ZrVAs (Pnma) was studied in r²SCAN, where its Zr-4d N(EF) per eV per Zr atom equals 0.30, its V-3d N(EF) per eV per V atom equals 0.37, its As-4s N(EF) per eV per As atom equals 0.005 and its As-4p N(EF) per eV per As atom equals 0.048.
Na₂CN₂ (C2/m) was studied in r²SCAN, where its electron effective mass equals 0.69 m0.
Within r²SCAN, ScPd₂Al (P4/mmm) is found to have an EFG Vzz (Sc) of 0.06 ×10²¹ V/m², a scandium electric field gradient (EFG) asymmetry parameter of 0.00, a Sc quadrupolar coupling constant CQ (absolute value) of 0.345 MHz, a highest-frequency Sc NQR line of 0.074 MHz, an EFG Vzz (Pd) of -2.40 ×10²¹ V/m² and a palladium electric field gradient (EFG) asymmetry parameter of 0.00.
AgSeS (P2/m) was studied in r²SCAN, where its EFG Vzz (Se) equals 37.1 ×10²¹ V/m², its selenium electric field gradient (EFG) asymmetry parameter equals 0.03, its EFG Vzz (S) equals 17.3 ×10²¹ V/m², its sulfur electric field gradient (EFG) asymmetry parameter equals 0.02, its S quadrupolar coupling constant CQ (absolute value) equals 29.1 MHz and its highest-frequency S NQR line equals 14.6 MHz.
Within r²SCAN, La3Rh2PtSn3 (P-62m) is found to have a dNN(Pt–Sn) of 2.83 Å, a dNN(Rh–Sn) of 2.89 Å and a dNN(La–Rh) of 3.10 Å.
Within r²SCAN, V3SbO9 (Cc) is found to have an EFG Vzz (Sb) of -28.0 ×10²¹ V/m², an antimony electric field gradient (EFG) asymmetry parameter of 0.16, a Sb quadrupolar coupling constant CQ (absolute value) of 367 MHz and a highest-frequency Sb NQR line of 110 MHz.
Rb₃OsH₇ (P4₂/mnm) was studied in r²SCAN, where its dNN(Os–H) equals 1.66 Å and its dNN(Rb–H) equals 2.71 Å.
Within r2SCAN+rVV10, CsAgIn2Cl8 (R-3) is found to have a number of electrons in occupied 5p states per Cs atom of 6.0, an occupied Cs 5p band centre relative to the VBM of -6.78 eV, a number of electrons in occupied 4d states per Ag atom of 9.9, an occupied Ag 4d band centre relative to the VBM of -1.32 eV, a number of electrons in occupied 5s states per In atom of 0.8 and an occupied In 5s band centre relative to the VBM of -6.99 eV.